First-principles data

| formula | symmetry | case | theory | remark | result |
|---|---|---|---|---|---|
| InGaZnO4 in the amorphous phase | - | O atom (bonded to 2 In, 1 Ga and 1 Zn; 3.01 Å from the defect) at an O vacancy holding two H (charge 0; as two H on metals; the missing O was bonded to 2 In, 1 Ga and 1 Zn; nearest metals Ga at 2.1 Å, In at 2.2 Å, Zn at 2.3 Å, In at 2.5 Å and Zn at 3.2 Å) | LAK on r2SCAN geometries | such values missed their lab check; a learned potential made the glass; the sign means little, as η is near 1 | nuclear quadrupole coupling constant C_Q of ¹⁷O -1.75 MHz |
| β-Si3N4 | P63/m | Ge-O pair (Ge_Si–O_N), charge -1, on the N site with 3 Si at 1.73 Å, atom: Ge with 3 N at 1.95 to 2.01 Å, part of the defect | PBEsol ΔSCF on r2SCAN geometries | such values missed their lab check | Ge 2p core-level binding energy shift relative to substitutional Ge on the Si site in charge state 0 -2.20 eV |
| single Ir adatom on Ir(111) with I preadsorbed at 3.9 × 10¹⁴ atoms/cm² | - | 1.03 nm² cell | rev-vdW-DF2 | this method missed its lab check on clean surfaces | ΔE_f (reference: Ir(s)) 1.55 eV; ΔE_ads relative to the clean surface (positive = weaker adsorption) -0.28 eV |
| SiO2 on 4H-SiC(1-100) | - | C atom (bonded to 1 H at 1.10 Å and 3 Si at 1.87 to 1.88 Å; 0.2 Å into the 4H-SiC from the interface) in a stack | r2SCAN ΔSCF on HSE06 geometries | atoms' shifts narrowly missed their lab check; one small model of the interface | C 1s CLS vs. mean BE inside 4H-SiC 0.25 eV |
| step from TiF2* + H* to TiF* + HF* on the C49-TiSi2(021) slab terminated by silicon (axes chosen so that b > c > a) | - | - | harmonic transition-state theory on optB88-vdW//rev-vdW-DF2 | the same calculation in rev-vdW-DF2 missed its lab check on barriers; the surface itself rearranges; the saddle is only one stage's, and another may be higher; DFT didn't follow the whole path | log₁₀(k_1/s⁻¹), forward step, per site with θ = 1 for each adsorbed reactant, T = 200 °C -5.6; log₁₀(k_1/s⁻¹), forward step, per site with θ = 1 for each adsorbed reactant, T = 300 °C -2.2; log₁₀(k_1/s⁻¹), forward step, per site with θ = 1 for each adsorbed reactant, T = 400 °C 0.1 |
| AlMe2Cl adsorbed on AlN(0001), with three F for every four top Al atoms | - | coverage 1.00 per nm², reacted: split into AlC2H6 (on Al and F) and Cl (on Al), 1 Al-Cl bond opened | r2SCAN+rVV10 | not checked against measurements; the slab has an unscreened polarization field; counts from the monomer, though the vapour can be largely dimers; other products may be lower | adsorption energy with surface reaction, referenced to the gas-phase molecule (exothermic negative) -3.95 eV |
| bare TiN(100) versus amorphous Si3N4 with 4.3 NH2 and 4.3 NH per nm² | - | initial uptake of bis(ethylcyclopentadienyl)ruthenium after the inhibitor pyrrole (100 Pa; a full layer wherever it stays), precursor at 10 Pa | transition-state theory on r2SCAN+rVV10 (no better than guessing on published processes) | this method missed its lab check on sticking probabilities; first steps on ideal surfaces, not a film's selectivity; one patch of a glass that a learned potential made; the limits are for a further step that takes 1 s or no time; the slab has a lower form; this approach missed its lab check on selectivity; uptake on Si3N4 is rough; uptake on TiN(100) is rough | lower limit of the base-10 logarithm of the rate of uptake on TiN(100) relative to that on Si3N4 at 150 °C -11.8; lower limit of the base-10 logarithm of the rate of uptake on TiN(100) relative to that on Si3N4 at 250 °C -11.9; lower limit of the base-10 logarithm of the rate of uptake on TiN(100) relative to that on Si3N4 at 350 °C -12.0; upper limit of the base-10 logarithm of the uptake rate on TiN(100) relative to Si3N4 at 150 °C -4.6; upper limit of the base-10 logarithm of the uptake rate on TiN(100) relative to Si3N4 at 250 °C -3.6; upper limit of the base-10 logarithm of the uptake rate on TiN(100) relative to Si3N4 at 350 °C -2.9 |
| amorphous In-Ga-Zn oxide (In:Ga:Zn = 2:1:2) | - | O atom (neighbours Ga at 1.86 Å (which has 4 O), Zn at 1.95 Å (4 O), Zn at 2.07 Å (2 O), In at 2.43 Å (6 O); 3.3 Å from the defect) at an O vacancy holding one H (charge -1; as H on metal; the missing O was bonded to 2 In and 2 Zn; nearest metals In at 2.2 Å, In at 2.2 Å, Zn at 2.5 Å, Zn at 2.9 Å and Zn at 3.0 Å) | r2SCAN ΔSCF | not checked against measurements; a learned potential made the glass; it may ionize in a larger cell; metals trap two of the electrons, and in HSE06 such forms are almost never as stable as charge +1; includes a lasting rearrangement of the glass; without the cell's charged background, about 0.2 eV higher per unit of positive charge | O 1s binding energy relative to the average for oxygen in the defect-free film 0.54 eV |
| neutral Ar atom interacting with a neutral Tl atom in vacuum | - | lowest electronic state found, head-on collision, by centre-of-mass energy | scalar-relativistic ωB97M-V | not checked against measurements; lacks spin-orbit coupling, which matters here | distance of closest approach at 1 eV 2.446 Å; distance of closest approach at 3 eV 2.134 Å; distance of closest approach at 10 eV 1.782 Å; distance of closest approach at 30 eV 1.467 Å; distance of closest approach at 100 eV 1.139 Å |
| CCHC(CHC)CHC* → CCHCCHC* + CHC* on Co(0001) | - | - | rev-vdW-DF2 | not checked against measurements | energy change of the surface reaction, each species adsorbed on its own 0.24 eV |
| (Ca, Si)-codoped w-Al0.67Sc0.33N with Ca on 2.08% and Si on 2.08% of cation sites | - | stress-free, one quasi-random Al30Sc16SiCaN48 cell | LDA | the same calculation in r2SCAN+rVV10 missed its lab check | high-frequency dielectric constant perpendicular to the c axis 5.39; optical dielectric constant along the c-axis 5.68 |
| bilayer of a-Al2O3 on top of a-InGaZnO4 | - | O atom (bonded to 1 Si at 1.63 Å, 1 Al at 2.03 Å and 1 Ga at 2.03 Å; bonded to the added Si; 0.9 Å into the amorphous InGaZnO4 from the interface) at Si on Ga's site with added H (charge +2; 2.2 Å into the amorphous InGaZnO4 from the interface) in a stack | HSE06 ΔSCF | atoms' shifts narrowly missed their lab check; one small model of the interface; includes a wider rearrangement of the stack | O 1s core-electron binding energy shift (ΔCEBE), zeroed at the interior average of the amorphous InGaZnO4 film without the defect 1.38 eV |
| aqueous-phase ligand exchange equilibrium [Ti(H2O)6]³⁺ + NH3 ⇄ [Ti(NH3)(H2O)5]³⁺ + H2O | - | - | PBE0-D3(BJ)/SMD//B3LYP-D4 with 12 explicit outer waters | the same calculation in ωB97M-V/SMD missed its lab check; the method's mean absolute error on like measurements is 2.2 log units | log₁₀ K_bind (25 °C) 2.2 |
| amorphous In-Ga-Zn oxide (In:Ga:Zn = 1:3:6) | - | O atom (bonded to 1 In, 1 Ga and 1 Zn; to 1 In, 1 Ga and 2 Zn without the defect; 3.54 Å from the defect) at an O vacancy (charge 0; the missing O was bonded to 4 Zn; nearest metals Zn at 1.6 Å, Zn at 1.7 Å, Zn at 1.8 Å, Zn at 1.9 Å and Zn at 2.7 Å) | r2SCAN | such values missed their lab check; a learned potential made the glass | nuclear quadrupole coupling constant C_Q of ¹⁷O 3.42 MHz; quadrupolar asymmetry parameter η_Q 0.44 |
| the reaction BHI* → BH* + I* on Mo(321) | - | - | harmonic transition-state theory on r2SCAN+rVV10//rev-vdW-DF2 | the same calculation in rev-vdW-DF2 missed its lab check on barriers | log₁₀ of the forward rate constant k_f (s⁻¹) at 200 °C 12.4; log₁₀ of the forward rate constant k_f (s⁻¹) at 300 °C 12.4; log₁₀ of the forward rate constant k_f (s⁻¹) at 400 °C 12.4; base-10 logarithm of the per-site reverse rate constant in s⁻¹ at 300 °C and unit coverages -3.3 |
| amorphous multicomponent oxide with In, Ga and Zn cations in a mole ratio of 10:1:1 | - | In atom (with a share of the trapped electrons; neighbours O at 2.08, 2.16, 2.30 and 2.34 Å; nearest metal Ga at 3.25 Å; 1.74 Å from the defect) at an O vacancy (charge 0; the missing O was bonded to 4 In; nearest metals In at 1.7 Å, In at 2.3 Å, In at 2.6 Å, In at 2.7 Å and Ga at 3.4 Å) | HSE06 on r2SCAN geometries | such values missed their lab check, which had only other elements; a learned potential made the glass; it may ionize in a larger cell; the sign means little, as η is near 1 | ¹¹⁵In NQCC (C_Q) 198 MHz; quadrupolar asymmetry parameter η_Q 0.97 |